Computed values

[r2SCAN] a-GaZnO (Ga:Zn = 1:5), O atom (bonded to 4 Zn; 3.40 Å from the defect) at interstitial H (charge +1; as a hydroxyl; nearest metals Zn at 2.4 Å, Zn at 2.6 Å, Zn at 3.1 Å, Ga at 3.1 Å and Zn at 3.1 Å) (remark: not checked against measurements; a learned potential made the glass; without the cell's charged background, about 0.2 eV higher per unit of positive charge; with the core hole its sign may differ): O 1s binding energy shift in the initial-state approximation, relative to the O mean in the pristine film = 0.48 eV, initial-state ΔBE(O 1s) vs. the same atom without the defect = 0.12 eV
[r2SCAN+rVV10] clean (111) surface of silver, gain peak (mostly the antisymmetric C-H stretch of CH3 bonded to Si) in the infrared difference spectrum (after less before, reacting groups only, field normal to the surface, 20 cm-1 line width) of the step SiMe3(NMe2) → SiMe3* + NMe2*, 1.2 nm² cell (remark: such values missed their lab check in r2SCAN+rVV10; the product may have lower forms): harmonic frequency ω = 3060 1/cm